Computed values

Within r²SCAN+rVV10, the reaction SiH2I2(g) → SiH2I* + I* (dissociative adsorption) at two neighbouring rebonded atoms at a step's foot (bare Si and bare Si) on Si(001)-(2×1):H surface with SB steps of the rebonded type, bare only at the reaction site (4.73 nm² cell) is found to have a zero-point correction to the activation barrier (from the adsorbed state) of 0.00 eV, a zero-point correction to the transition-state energy (relative to the separated reactants) of -0.01 eV, a zero-point correction to the adsorption energy before reaction of -0.01 eV and a zero-point correction to the reaction energy (from the separated reactants to the product) of 0.02 eV.